First-principles data

According to r²SCAN+rVV10, K2Hf(OH)6 in R-3 has a calculated smallest direct gap of 5.83 eV and a bandgap calculated with spin–orbit coupling (SOC) of 5.70 eV.

According to HSE06 hybrid DFT, CsCl-type NH4F has a calculated smallest direct gap of 8.93 eV and a bandgap calculated with spin–orbit coupling (SOC) of 8.91 eV.

At the r²SCAN+rVV10 level, C6H5AlO6P2 in P21/c shows a calculated smallest direct gap of 4.24 eV.

At the HSE06 hybrid DFT level, Rb2Hg2Te2Se in C2/m shows a calculated smallest direct gap of 1.37 eV, a bandgap calculated with spin–orbit coupling (SOC) of 0.91 eV and a calculated lowest direct energy gap with spin–orbit effects of 1.18 eV.

According to r²SCAN+U+rVV10, LiIn2CrBr6 in P21/c has a calculated smallest direct gap of 0.91 eV.

According to HSE06 hybrid DFT, C3H10CdCl2O2S in Pna21 has a calculated smallest direct gap of 5.68 eV and a bandgap calculated with spin–orbit coupling (SOC) of 5.68 eV.

At the r²SCAN+rVV10 level, CaPbGeCl6 in P42nm shows a calculated smallest direct gap of 3.64 eV and a bandgap calculated with spin–orbit coupling (SOC) of 2.98 eV.

According to HSE06 hybrid DFT, HfSnTe3 in Pnma has a calculated smallest direct gap of 0.74 eV, a bandgap calculated with spin–orbit coupling (SOC) of 0.47 eV and a calculated lowest direct energy gap with spin–orbit effects of 0.49 eV.

At the HSE06 hybrid DFT level, Bi2(SO4)3 in R-3 shows a calculated smallest direct gap of 5.98 eV, a bandgap calculated with spin–orbit coupling (SOC) of 4.66 eV and a calculated lowest direct energy gap with spin–orbit effects of 4.66 eV.

At the r²SCAN+rVV10 level, K5BaNbAs4 in Cc shows a calculated smallest direct gap of 1.39 eV.

According to r2SCAN meta-GGA, tetracalcium phosphate (Ca4O(PO4)2) has a calculated smallest direct gap of 5.13 eV.

According to HSE06 hybrid DFT, C8H11ClN4S in P-1 has a calculated smallest direct gap of 3.93 eV and a bandgap calculated with spin–orbit coupling (SOC) of 3.84 eV.